Simulation summary

Formula & Symmetry & System & Theory & Remark & Result \\
\hline
Ge5Si3 & R3m & -1.2% uniaxial strain along [11-20] & HSEsol & without LO-TO splitting & highest zone-center phonon frequency 426 cm⁻¹ \\
chalcopyrite MgSnAs$_{2}$ & I$\bar{4}$2d & - & PET-OMat-S (machine-learned potential) & - & volume 28.6 Å³ per atom \\
MgLaGa$_{2}$ & P4/mmm & - & SCAN & - & computed band gap 0.00 eV \\
CsInTe$_{2}$ & C2 & - & DFT (LDA) & - & hole mass (harmonic mean over directions) 0.387 m_e \\
LaZrCo2Si2 & P-3m1 & -3% biaxial strain in the (0001) plane, other dimensions held & DFT (r2SCAN) & - & density of states within about 0.2 eV of the Fermi level 0.789 states/eV per atom; energy relative to the unstrained cell 30.80 meV/atom; mean in-plane stress, positive in tension -9.739 GPa \\
Zn$_{2}$Cd$_{4}$SeTe$_{5}$ & P3m1 & (0001) in-plane biaxial strain of +1.5% & Stillinger-Weber (force field) & - & lowest optical phonon at the zone centre (negative if imaginary) 25.98 cm⁻¹ \\
Ga$_{4}$Al$_{4}$TeSe$_{7}$ & P3m1 & - & r2SCAN+D3(BJ)-ATM & - & mean electron effective mass 0.58 electron masses \\
InGaAlSb$_{3}$ & Cc & - & hybrid DFT (HSE06) & - & density 5.155 g/cm³; mean distance to the nearest neighbour 2.688 Å; lattice constant a 7.691 Å; lattice constant b 13.33 Å; lattice constant c 7.689 Å; β of the conventional cell 109.5 ° \\
ScZrPSe & R3m & - & RPA@r2SCAN & - & formation energy -1.59 eV per atom \\
Mn$_{4}$Fe$_{2}$SiGe$_{5}$ & Immm & - & DFT (PBEsol) & - & density of states within about 0.4 eV of the Fermi level 0.554 states/eV per atom; spin polarisation near the Fermi level -16.60 %; highest zone-centre vibration of the computed cell 365.4 cm⁻¹; largest spin moment on one atom 1.916 μB; energy of mixing from Mn2FeGe3 and Mn2FeSi3 in the Cmmm structure 16.49 meV/atom \\
ZrSnPtS$_{6}$ & P3m1 & - & HSE06+D3(BJ) & - & computed smallest direct gap 1.867 eV \\
Ge2LaNbO6 & R3 & - & vdW-DF-C09 & - & hole mass (harmonic mean over directions) 1.960 m_e \\
RbVBr6 & C2/m & on the lattice of RbVCl6 & DFT (PBEsol) & - & computed band gap 0.00 eV \\
RbScGeCl6 & P312 & -2.25% biaxial strain in the (10-10) plane & hybrid DFT (HSE06) & - & computed band gap 4.41 eV \\
ordered SnS$_{0.5}$Se$_{1.5}$ & C2 & - & PET-OMat-S (machine-learned potential) & - & bulk modulus 9 GPa \\
Ca2PdCuP2 & P-6m2 & - & DFT (PBEsol) & - & elastic constant C33 105.5 GPa; elastic constant C44 37.80 GPa; Drude plasma energy (mean over directions) 3.946 eV; Drude plasma energy (in the basal plane) 4.826 eV; Drude plasma energy (along c) 0.341 eV; resistivity times mean free path, ρλ (mean over directions) 24.96 10⁻¹⁶ Ω m² \\
RuPtO$_{4}$ & Cmmm & external pressure of 2 GPa & hybrid DFT (HSE06) & doubtful: the run may have ended in a false, metastable or unconverged electronic or spin state & lowest optical phonon at the zone centre (negative if imaginary) -1303 cm⁻¹ \\
BeCu2SiTe4 & I-42m & - & sX-LDA & - & computed smallest direct gap 0.828 eV \\
BaNi$_{2}$P$_{2}$ & I4/mmm & (001) in-plane biaxial strain of +3.6% & CHGNet 0.3.0 (machine-learned potential) & - & volume 18.9 Å³ per atom \\
Ti2Si3 & Fdd2 & - & PET-OMAD-S (machine-learned potential) & - & formation energy -0.64 eV per atom \\
Co$_{2}$SnGe$_{2}$ & P$\bar{3}$m1 & - & vdW-DF-cx & - & volume 15.1 Å³ per atom \\
Cs$_{2}$TeCl$_{4}$IBr & I4mm & - & r2SCAN+D3(BJ)-ATM & - & static dielectric constant 7.7 \\
CsIrTe$_{2}$ & R$\bar{3}$m & uniaxial [0001] strain of +2.25% & DFT (r2SCAN) & - & computed smallest direct gap 1.264 eV \\
Rb2BiOF5 & I4mm & - & DFT (PBEsol) & - & mean electron effective mass 1.07 electron masses \\